Computed values

At the HSE06-D3(BJ)//r2SCAN+rVV10 level, the etch step (*O)2SiF2 + HF(g) → (*O)SiF3 + *OH (HF breaking the Si-O back bond; once the site has reacted with 1 HF) on α-cristobalite SiO2(101) with 4.9 NH2 per nm² (computational cell spanning 1.63 nm² in the surface plane) (remark: not checked against measurements; the surface is metastable, as it has a lower form) shows an initial-state adsorption energy Ead (negative for binding) of -0.57 eV, an energy change on forming the product from the separated reactants of -0.08 eV and a reaction energy E_rxn of product formation at the best site located, referenced to infinitely separated reactants of -0.40 eV. According to DD-PBE0 on HSE06 geometries, a nearest-neighbor Si(Y)–H(i) pair in C-type Y2O3 (charge +1, spin 1/2, on the Y site with 6 O at a mean 2.28 Å, about C1 symmetry, nucleus: Y with 6 O at 2.22 to 2.34 Å, 3.57 Å from the atom with the most spin) (remark: this charge is never the stable one; the isotropic part lacks core polarization) has an A_iso(⁸⁹Y) of -7.79 MHz and an Y-89 axial HFCC b (A∥ = a_iso + 2b) of -0.63 MHz. At the r2SCAN+rVV10 level, the reaction N-H* + AlMe3 → N-AlMe2* + CH4 (first ligand exchange) on TiN(111) with a full monolayer of NH in the next-layer N positions (cell cross-section 0.93 nm² parallel to the surface) (remark: this method missed its lab check on barriers) shows an activation energy from the adsorbed state of 0.67 eV, an apparent activation energy (TS relative to the separated reactants) of -0.33 eV, a backward barrier from the adsorbed products of 1.80 eV and a max(Ej − Ei) over all states i and later states j of the reaction path, including the desorbed state of 0.67 eV. According to rev-vdW-DF2, HCOO* on C6H6-precovered Mo(321), 1.2 C6H6 nm⁻² (1.67 nm² of surface per periodic cell) (remark: this method missed its lab check on clean surfaces; the clean surface's cell may differ in width) has a ΔE_ads relative to the clean surface (positive = weaker adsorption) of -0.04 eV. At the LC-ωPBE-D3(BJ)/SMD//B3LYP-D4 level, the aqueous cleavage of the Ge-O bond of Ge(OH)3-OSiH3 (a cluster model of SiGe's oxide) by water (4 further explicit waters, in pure water, associative path) (remark: this method missed its lab check) shows a G_rel of the reactant complex (RC) at 25 °C, with the infinitely separated reactants set to zero of 21.3 kJ/mol, a Gibbs free energy of the first intermediate (adduct) relative to the separated reactants at 25 °C of 38.9 kJ/mol, a G(INT2, adduct) − G(separated reactants) at 25 °C of 56.7 kJ/mol, a Gibbs energy ΔG at 25 °C of the third intermediate (an adduct) referenced to infinitely separated reactants of 51.2 kJ/mol and a ΔG of the product complex vs. separated reactants (25 °C) of 27.8 kJ/mol. At the ωB97M-V/SMD//B3LYP-D4 level, the third transition state in the aqueous cleavage of the Si-N bond of SiF3-NHSi(OH)3 (a cluster model of silicon nitride) by F⁻ (3 further explicit waters, etchant at 1 mol/L, associative path; at this point: 2 H transfers) shows a Wiberg bond order (WBO) of the silicon–nitrogen bond to the leaving group of 0.52, a net atomic charge of the silicon centre from intrinsic atomic orbitals of 1.96 e and a charge of the departing N atom in the intrinsic atomic orbital basis of -1.09 e. According to r2SCAN on HSE06 geometries, a nearest-neighbor Si(Al)–Ti(Al) pair in wurtzite AlN (space group P6_3mc) (charge 0, spin 1, about C1 symmetry, nucleus: Si with 4 N at 1.72 to 1.79 Å, part of the defect, 3.17 Å from the atom with the most spin) has a Voronoi spin population of the atom of 0.016 electrons. According to PBEsol ΔSCF on r2SCAN+rVV10 geometries, a C atom (bonded to 3 H and C; 1.8 Å above the adsorbate-free surface's top heavy atom) of intact adsorbed GaEt3 on pristine monoclinic ZrO2(-111) (adsorbed at an areal density of 0.75/nm²) (remark: its lab check passed, but had no case like this) has a C 1s core ionization energy (relative to the vacuum level of the surface with no adsorbate, calibrated using one experimental peak) of 289.59 eV. At the ωB97M-V/SMD//B3LYP-D4 level, the aqueous cleavage of the Si-O bond of SiF3-OSi(OH)3 (a cluster model of SiO2) by OH⁻ (no further explicit waters, etchant at 1 mol/L, associative path) (remark: this method missed its lab check; with so few waters the separated reactants lie too high, so the etchant seems too reactive) shows a ΔE_elec of the reactant complex vs. separated reactants of -103.2 kJ/mol, an electronic energy of the first transition state (Si–O bond formation with hydrogen transfer) with respect to the isolated reactants of -101.6 kJ/mol, an electronic energy of the intermediate (IM, adduct) relative to the separated-reactant asymptote of -184.0 kJ/mol, an electronic energy of the second transition state (Si–O bond breaking with hydrogen transfer) with respect to the isolated reactants of -89.6 kJ/mol and an Eel(product complex) − Eel(separated reactants) of -131.9 kJ/mol. According to LAK on r2SCAN geometries, an O atom (bonded to 4 Zn; 3.39 Å from the defect) at interstitial H (charge +1; as a hydroxyl; nearest metals Zn at 2.3 Å, Zn at 2.4 Å, Ga at 2.8 Å, Zn at 3.1 Å and Ga at 3.2 Å) in a-InGaZnO (In:Ga:Zn = 1:1:2) (remark: such values missed their lab check; a learned potential made the glass) has an electric quadrupole coupling constant C_Q of the O-17 nucleus of -2.76 MHz. According to ωB97M-V/SMD//B3LYP-D4, the second transition state in the aqueous cleavage of the Si-C bond of SiF3-CH2CH2SiH3 (a cluster model of SiC or SiCO) by acid hydrolysis with H3O⁺ (3 further explicit waters, etchant at 1 mol/L, associative path; at this point: Si-O forms, Si-C breaks and 2 H transfers) has a Wiberg bond order (WBO) of the silicon–carbon bond to the leaving group of 0.45, a net atomic charge of the silicon centre from intrinsic atomic orbitals of 1.98 e and a charge of the departing C atom in the intrinsic atomic orbital basis of -0.69 e. According to RPBE on r2SCAN+rVV10 geometries, a shorted capacitor of polar (Pca21) ZrO2 (001) between Mo(110) electrodes (8 cation planes thick, bcc Mo strained to fit the film, abrupt single-domain model, polarization counted from cubic fluorite, with 1 O removed for each outermost cation at its top interface, polarized away from the top interface) (remark: not checked against measurements) has a shift in the top-electrode electron injection barrier, referenced to the stoichiometric interface of -0.19 eV. According to binary-encounter-Bethe (BEB) theory on Hartree-Fock orbitals with an ωB97M-V threshold, gaseous GaMeBr (name: bromo(methyl)gallium) (remark: this method missed its lab check) has a peak value of the total electron ionisation cross-section Q_ion of 10.2 Å². According to ωB97M-V//r2SCAN+rVV10, the reaction Si-H* + Ti(NMe2)4 → Si-Ti(NMe2)3* + HNMe2 (ligand exchange on a hydrogen-ended surface) on (2×1)-reconstructed Si0.5Ge0.5(100) surface with each dimer atom capped by a single hydrogen atom (cell cross-section 1.22 nm² parallel to the surface) (remark: not checked against measurements; a lower path may exist; one random arrangement of the alloy; the saddle covers only part of the step) has an activation energy from the adsorbed state of 0.82 eV, an apparent activation energy (TS relative to the separated reactants) of 0.06 eV, a backward barrier from the adsorbed products of 0.35 eV and a max(Ej − Ei) over all states i and later states j of the reaction path, including the desorbed state of 0.82 eV. At the HSE level, a nearest-neighbor Ca(Ga)–F(N) pair in wurtzite GaN (charge 0, spin 1/2, about C1 symmetry, nucleus: N with 4 Ga at 1.93 to 1.96 Å, 1.96 Å from the atom with the most spin, the higher in isotropic coupling's size of 2 such) (remark: this charge is never the stable one) shows a smallest-magnitude principal value of the ¹⁴N hyperfine tensor of 35.8 MHz, a ¹⁴N HFC principal value Aii (second largest in magnitude) of 36.2 MHz, a principal ¹⁴N hyperfine coupling constant of largest magnitude of 48.7 MHz and a core-polarization contribution to the ¹⁴N isotropic hyperfine coupling constant of -3.60 MHz. According to PBEsol ΔSCF on r2SCAN+rVV10 geometries, a surface Pt atom (bonded to 9 Pt, and to Si of the adsorbate; 0.2 Å above the adsorbate-free surface's top heavy atom; one of 2 alike) beside the adsorbed product of the step SiMe3* → SiMe2* + Me* (earlier: SiMe3(NMe2) dissociates at its bond to NMe2) on bare Pt(111) (coverage 0.94 per nm²) (remark: its lab check passed, but had no case like this; the program warned about the relaxation's electronic state; the product may have lower forms) has a Pt 4f7/2 binding energy (referenced to the Fermi level, calibrated to one measured line) of 71.30 eV and a Pt 4f7/2 binding energy shift relative to the substrate peak of 0.24 eV. According to r2SCAN with HSE06 band edges, the Ag(i) defect in α-quartz GeO2 (space group P3_121) (remark: a lower state may be missing; less sure for a partly filled d or f shell; an unsure finite-size correction; the host's gap may be too narrow) has a (2+/+) double donor level above the valence band of 1.22 eV and a (2+/+) double donor level below the conduction band of 4.27 eV. At the harmonic transition-state theory on RPBE//rev-vdW-DF2 level, the reaction HCHO* → CH2* + O* on Ru(0001) precovered with 5.9 Cl per nm² (1.02 nm² cell) (remark: any barrier to entering the layer is left out) shows a log10 of the reactive sticking coefficient at 300 °C, neglecting site blocking by the layer of -14.0. According to GGA-PBEsol, Zn_3 on W(110)-(2×1)-O (0.5 ML, threefold hollow sites) (putative global minimum, unreacted with the surface) (remark: the same calculation in r2SCAN+rVV10 missed its lab check) has an energy gain per atom on clustering of isolated adatoms (positive if clustering is favourable) of 0.23 eV, an adatom detachment energy (one atom, final state an isolated adatom) of 0.36 eV, an E_f/atom, referenced to the bulk metal of 0.28 eV and a cluster binding energy per atom with respect to atoms in vacuum (> 0 if bound) of 1.30 eV. At the r2SCAN+rVV10 level, the ligand transfer Cl* + Al(CH3)3 → CH3* + AlCl(CH3)2, which hands CH3 to a top Hf atom (originally bonded to 4 O and 3 Cl) on chlorinated (-111) facet of m-HfO2 carrying 9.2 Cl per square nanometre (simulation cell with a 1.31 nm² cross-section parallel to the surface) (remark: a far lower form of the product probably exists; includes the strain of a crowded layer) shows a change in zero-point energy from the separated reactants to the separated products of 0.04 eV. According to r2SCAN on r2SCAN+rVV10 geometries, the adsorbed product of the step O-H* + In(acac)3 → O-In(acac)2* + Hacac on hydroxylated wurtzite ZnO(0001), with 5.6 bridging OH per nm² (coverage 0.92 per nm²) (remark: the slab has an unscreened polarization field; the product may have lower forms) has a ΔVL on adsorption with respect to the adsorbate-free substrate of 0.60 eV. According to binary-encounter-Bethe (BEB) theory on G0W0 levels//ωB97X-D3(BJ), gaseous GaH(OiPr) (name: hydrido(isopropoxo)gallium) (remark: not checked against measurements) has a total electron impact ionisation cross-section at 50 eV of 13.3 Å², a total electron impact ionisation cross-section at 70 eV of 14.2 Å², a total electron impact ionisation cross-section at 100 eV of 13.9 Å², a total electron impact ionisation cross-section at 200 eV of 11.3 Å², a total electron impact ionisation cross-section at 500 eV of 6.94 Å² and a total electron impact ionisation cross-section at 1000 eV of 4.32 Å². At the rev-vdW-DF2//r2SCAN+rVV10 level, the removal of one surface atom as TiF4(g) on fluorinated anatase TiO2(001) slab with 4.7 terminal F nm⁻², in which 0.8 O nm⁻² have been exchanged, each for 2 F (simulation cell with a 1.28 nm² cross-section parallel to the surface) (remark: not checked against measurements; a rebuilt layer, which a real surface needn't reach; an upper bound) shows an energy required for removal at the least strongly held site found, any ligands being taken from the surface of 4.39 eV. According to HISS, the F(As) defect in zinc-blende GaAs (space group F-43m) (net spin moment: 1 μB for charge +1, 0 μB for charge 0) (remark: one charge is never the lowest (negative U); it has rearranged away from the named sites; one vibration describes it poorly; from an extrapolated curve; such barriers missed their lab check, and real ones can be far lower) has a ΔEb for e⁻ capture (Marcus), initial charge state +1 of 0.01 eV, a classical h⁺ capture barrier (CCD curve crossing, q_initial = 0) of 0.07 eV and a Marcus barrier for hole capture in charge state 0 of 0.03 eV. According to r2SCAN+rVV10 on rescaled PBEsol geometries, the step along [011] on the (100) surface of Co (space group Fm-3m) (unreconstructed, one layer high, from the vicinal (7 -1 1) surface with terraces 8.6 Å wide) (remark: such dipoles came out smaller than the few measured ones) has a step-induced dipole moment μ per edge repeat (μ > 0 lowers the work function) of 0.019 D. According to LAK on r2SCAN geometries, GaSb (F-43m) with Se replacing 1.56% of the Sb atoms (2.7×10²⁰ cm⁻³) (ordered neutral dopants, r2SCAN+rVV10 lattice parameters of the pristine host, spin-orbit coupling neglected) (remark: not checked against measurements) has a free electrons per dopant of 1. At the HSE06 on r2SCAN geometries level, an O atom (bonded to 3 In at 2.12 to 2.20 Å) in amorphous In-Ga-Zn oxide (In:Ga:Zn = 4:1:1) (defect-free, quenched sample 5) (remark: such values missed their lab check; a learned potential made the glass) shows an electric quadrupole coupling constant C_Q of the O-17 nucleus of 3.48 MHz. At the HSE level, interstitial hydrogen in amorphous indium niobium oxide (In:Nb = 5:1) (averaged over sites) (remark: a learned potential made the glass; not checked against measurements; leaves out levels buried in the valence band, so may be too shallow; some of its traps are shallow in r2SCAN, and may ionise in a larger cell) shows an occupied KS defect state energy referenced to the conduction-band minimum in the -1 charge state, as OH beside two trapped electrons of -1.29 eV. According to ωB97M-V/SMD//B3LYP-D4, Sn-O bond breaking in Sn(OH)3-OSn(OH)2CH3 by aqueous OH⁻, as a cluster model of a tin-oxo resist (explicit solvation by 3 extra waters, 1 molar etchant, hydrolytic mechanism) (remark: this method missed its lab check; includes the metal's uptake of water; the metal may hold too few waters; forms with a further bridge, which can be much lower, were left out) has a G_rel of the reactant complex (RC) at 25 °C, with the infinitely separated reactants set to zero of -101.6 kJ/mol, a Gibbs energy of activation Δ‡G from separated reactants (tin–oxygen bond cleavage, T = 25 °C) of -66.0 kJ/mol and a ΔG of the product complex vs. separated reactants (25 °C) of -83.4 kJ/mol. According to LAK on r2SCAN geometries, a Ga atom (neighbours O at 1.90, 1.92, 1.94 and 2.05 Å; H at 1.60 Å; nearest metal Ga at 2.80 Å; 1.6 Å from the defect) at two interstitial H from a split H2 (charge 0; as one H on metal and a hydroxyl; the metals nearest to either H are Ga at 1.6 Å, Ga at 2.4 Å, Ga at 2.5 Å, Zn at 2.8 Å and Ga at 3.0 Å) in amorphous Ga-Zn oxide (Ga:Zn = 5:1) (remark: such values missed their lab check; a learned potential made the glass) has a ⁷¹Ga quadrupolar coupling constant C_Q of 19.9 MHz and a ηQ of 0.62. At the r2SCAN+rVV10 on r2SCAN geometries level, magnesium interstitial in hydrogenated SiCN glass, 21 at.% hydrogen (net charge +2, Fermi energy at midgap, cell average over ground-state sites) (remark: not checked against measurements; the glass is a bond-switching model; the guest binds to a flaw of the glass in some cells) shows a solution energy referenced to bulk Mg of -0.43 eV and a solution energy referenced to the isolated Mg atom of -2.25 eV. According to rev-vdW-DF2, the band of the wag of NH2 bonded to Hf and Si (the 2nd highest in wavenumber of 3 such; one mode per cell) at the reacting site before the step N-H* + N-HfCl3* → (N)2HfCl2* + HCl (earlier: HfCl4 binds at N-H and loses Cl as HCl) on β-Si3N4(0001) with 6.0 NH2 and 6.0 NH per nm² (1.5 nm² cell) (remark: such values missed their lab check in r2SCAN+rVV10) has a harmonic wavenumber of 889 cm^-1.